Computed values

[DD-r2SCAN] zinc-blende GaP (F-43m), interstitial H, net spin 0 μB at charge +1 and 1 μB at charge 0, in a metastable form at charge +1 (remark: one charge is never the lowest (negative U); such barriers missed their lab check, and real ones can be far lower): Marcus capture barrier (electron capture at charge +1) = 0.41 eV, classical capture barrier from the configuration-coordinate curves (hole capture at charge 0) = 0.72 eV, Marcus capture barrier (hole capture at charge 0) = 0.37 eV
[HSE06] Ge-I, complex formed by a N substitutional and a B substitutional, spin state with total moment 2 μB for defect charge -2 and 1 μB for defect charge -3 (remark: one charge is never the lowest (negative U); the spin is unsure; a lower electronic state was found; it has rearranged away from the named sites; the pair isn't bound at some charges; such barriers missed their lab check, and real ones can be far lower): Marcus capture barrier (electron capture at charge -2) = 0.00 eV, Marcus capture barrier (hole capture at charge -3) = 0.34 eV
[DD-r2SCAN] wurtzite GaN (P63mc), B on Ga's site next to Fe on Ga's site, net spin 4 μB at charge +1 and 5 μB at charge 0 (remark: may be a broken-symmetry spin state; from an extrapolated curve; such barriers missed their lab check, and real ones can be far lower): Marcus capture barrier (electron capture at charge +1) = 1.02 eV, classical capture barrier from the configuration-coordinate curves (hole capture at charge 0) = 0.14 eV, Marcus capture barrier (hole capture at charge 0) = 0.05 eV
[r²SCAN] monoclinic HfO2 (No. 14), complex formed by Ta incorporated on the Hf sublattice and N incorporated on the O sublattice, O site with Hf coordination number 4 and average bond distance 2.20 Å, supercell moment 1 μB for charge +1, 0 μB for charge 0, metastable atomic arrangement for charge +1 (remark: one charge is never the lowest (negative U); from an extrapolated curve; such barriers missed their lab check, and real ones can be far lower): Marcus capture barrier (electron capture at charge +1) = 2.09 eV